Relaxed structures from a DFT study of the aqueous cleavage of the Si-O bond of Si(CH3)(OH)2-OSiH3 (a cluster model of a low-k organosilicate) by HF; 2 further explicit waters

They can include metastable forms and fragments. Learned potentials proposed many of the starting structures.

The reactants' complex (1 C, 1 F, 13 H, 5 O and 2 Si atoms, singlet), relaxed in B3LYP-D4 in a continuum of water:
22
pbc="F F F"
C -2.072 0.616 2.477
Si -0.758 0.438 1.203
O 0.474 -0.563 1.702
O -0.183 1.928 0.839
O -1.315 -0.328 -0.126
Si -1.44 -0.537 -1.749
F 1.839 2.131 -0.926
O 2.472 0.046 -1.914
O 1.908 -1.91 -0.216
H -2.883 1.268 2.113
H -1.662 1.06 3.399
H -2.502 -0.366 2.729
H 0.988 -0.318 2.486
H 0.559 2.015 0.198
H -0.868 0.63 -2.463
H -0.711 -1.764 -2.145
H -2.873 -0.681 -2.099
H 1.316 -2.574 -0.601
H 2.1 1.222 -1.362
H 1.991 -0.107 -2.743
H 2.236 -0.719 -1.307
H 1.385 -1.485 0.504

The products' complex (1 C, 1 F, 13 H, 5 O and 2 Si atoms, singlet), relaxed in B3LYP-D4 in a continuum of water:
22
pbc="F F F"
C -2.483 -2.54 -1.163
Si -1.462 -1.082 -0.732
O -0.245 -1.487 0.279
O -2.37 0.149 -0.175
O 1.422 0.64 0.847
Si 2.715 0.639 1.895
F -0.742 -0.536 -2.107
O -1.004 1.949 1.279
O 1.656 1.03 -1.754
H -2.956 -2.957 -0.26
H -1.866 -3.326 -1.627
H -3.279 -2.259 -1.871
H 0.378 -0.781 0.573
H -1.924 0.868 0.352
H 3.376 1.968 1.905
H 3.704 -0.395 1.502
H 2.158 0.333 3.23
H 0.863 0.569 -2.085
H -0.965 2.834 0.883
H 1.574 0.844 -0.126
H -0.094 1.586 1.185
H 1.542 1.953 -2.03

An intermediate (1 C, 1 F, 13 H, 5 O and 2 Si atoms, singlet), relaxed in B3LYP-D4 in a continuum of water:
22
pbc="F F F"
C -1.989 -0.134 -1.266
Si -0.173 0.312 -1.347
O 0.351 1.861 -1.753
O 1.005 -0.92 -1.022
O -0.097 0.748 0.376
Si 0.806 1.881 1.14
F -0.022 -0.164 -3.04
O -0.903 -1.19 2.053
O 1.195 -2.208 1.054
H -2.426 -0.361 -2.248
H -2.123 -1.016 -0.618
H -2.561 0.686 -0.803
H 0.514 1.974 -2.7
H 1.243 -1.442 -1.803
H 2.228 1.863 0.71
H 0.763 1.574 2.595
H 0.274 3.256 0.952
H 1.995 -1.948 1.545
H -0.857 -0.879 2.971
H -0.75 -0.386 1.484
H 0.375 -1.881 1.595
H 1.154 -1.626 0.125

An intermediate (1 C, 1 F, 13 H, 5 O and 2 Si atoms, singlet), relaxed in B3LYP-D4 in a continuum of water:
22
pbc="F F F"
C 0.801 -1.873 0.37
Si -0.384 -0.689 1.173
O -2.031 -0.945 1.106
O 0.156 0.861 1.533
O -0.751 0.07 -0.675
Si -2.265 0.441 -1.306
F -0.234 -1.239 2.775
O 1.3 0.841 -2.026
O 2.167 2.151 0.164
H 1.348 -2.468 1.117
H 1.532 -1.335 -0.252
H 0.254 -2.563 -0.292
H -2.431 -1.26 1.929
H 0.371 0.975 2.472
H -3.034 -0.788 -1.589
H -3.005 1.339 -0.397
H -1.985 1.149 -2.579
H 0.065 0.346 -1.227
H 1.872 0.089 -2.245
H 1.773 1.333 -1.304
H 3.009 1.863 0.548
H 1.471 1.704 0.704
